DFT results

Task: estimate the PBEsol on r2SCAN geometries result for P-for-W substitution in amorphous W36Si14N50 (sample mean, one value per site) (remark: not checked against measurements; a learned potential made the glass; some hops don't start from their lowest state; the glass settled further at some sites; sites were chosen for an easy hop of the host's atom).
Answer: Em into a neighbouring V_W 1.08 eV